First-principles data

| Formula | Symmetry | Functional | Result |
|---|---|---|---|
| Pr2ScRhO6 | P21/c, #14 | DFT (r2SCAN) | hole mass (along b) 3.6 m_e; hole mass (at 16° from the normal to the ab plane) 3.8 m_e; hole mass (at 16° from a) 4.3 m_e |
| HgBeTe2 | Pmc21, #26 | r2SCAN+rVV10 | hole mass (along a) 0.16 m_e; hole mass (along b) 1.1 m_e; hole mass (along c) 1.2 m_e |
| Ca2InMoO6 | P21/c | r2SCAN+U | hole mass (along b) 5.7 m_e; hole mass (at 20° from [101]) 9.3 m_e; hole mass (at 15° from [10−1]) 20 m_e |
| In3AlF6 | Immm, #71 | DFT (r2SCAN) | hole mass (along a) 2.0 m_e; hole mass (along c) 5.2 m_e; hole mass (along b) 8.8 m_e |
| C7H7N3O3 | Pmn21, #31 | r2SCAN+rVV10 | hole mass (along a) 16 m_e |
| Ba2YMoO6 | P21/c, #14 | r2SCAN+U | hole mass (normal to the ab plane) 1.8 m_e; hole mass (along b) 6.8 m_e; hole mass (along a) 9.3 m_e |
| Cs2LiRuI6 | P-3m1, #164 | r2SCAN+rVV10 | hole mass (in the ab plane) 5.0 m_e; hole mass (along c) 6.6 m_e |
| HgGa4Sb4Te | R3m, #160 | r2SCAN+rVV10 | hole mass (in the ab plane) 0.23 m_e; hole mass (along c) 0.87 m_e |
| LiCd2MoF8 | Cmmm, #65 | r2SCAN+U | hole mass (along a) 3.4 m_e; hole mass (along b) 26 m_e |
| FrRb5F6 | C2/m, #12 | DFT (r2SCAN) | hole mass (along [10−1]) 1.8 m_e; hole mass (along b) 31 m_e; hole mass (along [101]) 32 m_e |
| RbTl2TiBr6 | P-1, #2 | r2SCAN+U+rVV10 | hole mass (at 6° from [110]) 1.7 m_e; hole mass (at 6° from [1−10]) 2.8 m_e; hole mass (at 6° from the normal to the ab plane) 14 m_e |
| TlInGeCl6 | P312, #149 | r2SCAN+rVV10 | hole mass (in the ab plane) 2.8 m_e; hole mass (along c) 2.1 m_e |
| FrRbVS3 | C2/m | r2SCAN+rVV10 | hole mass (along b) 1.8 m_e; hole mass (along c) 35 m_e |
| MgFe3Cr2V(PO4)6 | P1 | r2SCAN+U | hole mass (at 7° from [101]) 6.6 m_e; hole mass (at 15° from the normal to the ac plane) 42 m_e |
| Cs3Ce2US6 | C2/m, #12 | r2SCAN+rVV10 | hole mass (at 2° from a) 34 m_e; hole mass (along b) 34 m_e |
| KMgAuTe2 | Cmme | r2SCAN+rVV10 | hole mass (along c) 0.86 m_e; hole mass (along b) 1.3 m_e; hole mass (along a) 1.8 m_e |
| TlPr(SeO3)2 | C2/c | DFT (r2SCAN) | hole mass (at 4° from a) 2.0 m_e; hole mass (along b) 2.1 m_e; hole mass (at 4° from the normal to the ab plane) 21 m_e |
| Rb3Sm2YTe6 | C2/m, #12 | r2SCAN+rVV10 | hole mass (along a) 0.39 m_e; hole mass (along b) 0.39 m_e; hole mass (normal to the ab plane) 2.4 m_e |
| SrSc2O4 | Cmcm | DFT (r2SCAN) | hole mass (along c) 1.8 m_e; hole mass (along a) 5.0 m_e; hole mass (along b) 10 m_e |
| Cs3HgF6 | P21/c | DFT (r2SCAN) | hole mass (along b) 6.6 m_e; hole mass (along a) 7.2 m_e |
| ScTaRh2Bi2 | Pmn21, #31 | DFT (r2SCAN) | hole mass (along a) 0.29 m_e; hole mass (along c) 0.62 m_e; hole mass (along b) 20 m_e |
| C6H4BrNO3 | P21/c, #14 | r2SCAN+rVV10 | hole mass (at 17° from [101]) 0.58 m_e; hole mass (along b) 4.6 m_e; hole mass (at 2° from [10−1]) 9.8 m_e |
| La4As2O3S6 | Iba2, #45 | DFT (r2SCAN) | hole mass (along c) 1.5 m_e; hole mass (along a) 2.1 m_e; hole mass (along b) 3.9 m_e |
| AgHg2BSe4 | I-4, #82 | r2SCAN+rVV10 | hole mass (in the ab plane) 0.67 m_e; hole mass (along c) 0.54 m_e |